Computed values

Formula  Symmetry  System  Theory  Result
CoNiC2  Pm  -  MS-B86bl  electronic density of states near the Fermi level (within about 0.2 eV) 0.739 states/eV per atom; mean carrier speed at the Fermi energy 2.523 10⁵ m/s
V2TaGe6  C222  on the lattice of Hf2TaGe6  r2SCAN  electronic density of states near the Fermi level (within about 0.2 eV) 0.542 states/eV per atom